compound; symmetry; case; method; result; observed
orthorhombic LuTaO4; No. 65; -; DFT (PBEsol); "density 9.111 g/cm³; mean distance to the nearest neighbour 2.015 Å; lattice constant a 6.846 Å; lattice constant b 7.022 Å; lattice constant c 3.184 Å; mean distance from the Lu site to its 6 nearest neighbours 2.193 Å"; LuTaO4 (phase not stated): density 9.75 g/cm³
cubic VNiSi; No. 216; +3% biaxial strain in the (111) plane; DFT-LDA; "density of states within about 0.2 eV of the Fermi level 1.353 states/eV per atom; mean Fermi velocity 1.286 10⁵ m/s; spin polarisation near the Fermi level 83.66 %; largest spin moment on one atom 0.904 μB"; -
CsBr; P63/mmc; -; HSE06@PBE; calculated smallest direct gap 5.214 eV; CsBr (CsCl type, Pm-3m): band gap 7.3 eV (mostly low-temperature values)
rhombohedral InGa2Al2N5; No. 160; -; DFT (PBEsol); lowest optical phonon at the zone centre (negative if imaginary) 68.51 cm⁻¹; -
Eu2Ag2Ge3; Cmcm; -; PBE+U; magnetic moment 2.0 μB per atom; -
rhombohedral Mg2AsI; No. 160; -; vdW-DF; "elastic constant C13 9.50 GPa; elastic constant C33 29.08 GPa; elastic constant C44 2.98 GPa; Poisson's ratio (Hill average) 0.351; longitudinal speed of sound in a polycrystal 3.302 km/s; transverse speed of sound in a polycrystal 1.584 km/s"; -
TaNbMo2Se8; -; nanosheet; DFT (PBE); density of states within about 0.2 eV of the Fermi level 0.602 states/eV per atom; -
trigonal Zr3CN2; No. 164; +1% biaxial strain in the (0001) plane; DFT (PBEsol); strain normal to the (0001) plane -0.667 %; -
tetragonal WGeSi; No. 107; -; PET-OMAD-S (machine-learned potential); "shear modulus (Hill average) 152.8 GPa; Young's modulus (Hill average) 365.1 GPa; elastic constant C11 362.7 GPa; elastic constant C12 119.4 GPa; elastic constant C13 96.08 GPa; elastic constant C33 451.7 GPa"; -
trigonal TiNbC; No. 156; -0.5% biaxial strain in the (0001) plane; r2SCAN meta-GGA; "density of states within about 0.2 eV of the Fermi level 0.943 states/eV per atom; mean Fermi velocity 2.684 10⁵ m/s"; -
tetragonal LaPd2Ge2; No. 139; -; DFT (PBEsol); formation energy -0.9 eV per atom; -
tetragonal Ba2HfNbO6; No. 123; -; r2SCAN meta-GGA; formation energy -3.4 eV per atom; -
ordered SnS0.5Se1.5; -; nanosheet; PBE0@PBE; calculated band gap 2.1 eV; -
MnCo2Ni; Pmm2; -; RPBE; calculated band gap 0.0 eV; -
cubic ordered Ge0.125Si0.875; No. 215; -2.4% biaxial strain in the (001) plane; DFT (PBE); "density 2.759 g/cm³; mean distance to the nearest neighbour 2.357 Å; shortest distance from Si to its first shell of neighbours 2.352 Å; longest distance from Si to its first shell of neighbours 2.391 Å; strain normal to the (001) plane 1.773 %"; -
orthorhombic CdSn2O5; No. 63; -1.5% biaxial strain in the (001) plane; DFT (PBE); "lattice constant a 3.920 Å; lattice constant b 10.70 Å; lattice constant c 10.99 Å; density 6.194 g/cm³; mean distance to the nearest neighbour 2.059 Å; shortest distance from Cd to its first shell of neighbours 2.157 Å"; -